A cadmium atom occupying an antimony lattice site (Cd$_{\mathrm{Sb}}$) in Sb$_2$Se$_2$S in R$\bar{3}$m, #166 was studied in the study of a defect (r2SCAN+rVV10, against HSE06's band edges), where its mid-gap defect formation energy in the most favourable chemical-potential limit equals -0.27 eV.
Within r2SCAN meta-GGA, YInS$_3$ in P2$_1$/m, #11 is found to have a volume per atom of 27.8 A^3/atom.
PaZrCo in Fddd, #70 was studied in r2SCAN meta-GGA, where its magnetic moment equals 0.00 μB per atom.
Within r2SCAN meta-GGA, η-W$_4$Co$_2$C (110) is found to have a surface energy γ of 3.29 J m⁻².
YScIn in P6$_3$/mmc, #194 was studied in r2SCAN+rVV10, where its largest local moment equals 0.28 μ_B, its saturation magnetic polarisation J$_s$ equals 0.13 T, its abs((N_↑ − N_↓)/(N_↑ + N_↓)) at E$_F$ equals 70 % and its lowest energy among non-FM spin configurations, referenced to FM equals 9 meV per magnetic atom.
Within HSE06 hybrid DFT, HfZr$_2$C$_3$ in P$\bar{3}$m1, #164 is found to have a HSE06 bulk modulus of 241 GPa, a shear modulus (HSE06) of 187 GPa and an elastic modulus E at the HSE06 level of 446 GPa.
Within r2SCAN meta-GGA, La$_4$ON$_3$ in Cmmm, #65 is found to have an enthalpy of formation of -1.97 eV/atom.
Within PBE0, LiCa7Zr8(BO3)16 in P1 is found to have a mass per unit volume of 3.57 g/cm3 and a decomposition energy ΔE$_d$ (compound minus competing phases) of 40 meV/atom.
K$_3$BiO$_3$ in I$\bar{4}$3m, #217 was studied in DD-r2SCANH with spin-orbit coupling, where its E$_g$^dir − E$_g$ (DD-r2SCANH) equals 0.03 eV.
Within DFT (PBEsol), the (112) surface of HfMoGe in Pnma is found to have a surface energy γ of 2.28 J m⁻².
Within r2SCAN+rVV10, LaIr$_2$As$_2$ in P4/nmm, #129 is found to have a modulus of elasticity in shear of 69 GPa and a Young's modulus E of 182 GPa.
Sr$_7$Zr$_8$Sb(BO$_3$)$_{16}$ in P1, #1 was studied in r2SCAN0, where its mass per unit volume equals 4.12 g/cm3 and its decomposition energy ΔE$_d$ (compound minus competing phases) equals 42 meV/atom.